- B diffusion along the coincidence interface of Ru(0001) with N-terminated TiN(111), matched at 16:13 surface cells, rotated by 13.9°, TiN strained by 0.3% and 0.3%: r2SCAN (remark: this method missed its lab check; an idealized interface) excess energy of B on a substitutional site over the most favorable B configuration there 0.22 eV, energy of interstitial B above the most favourable B configuration there 0.00 eV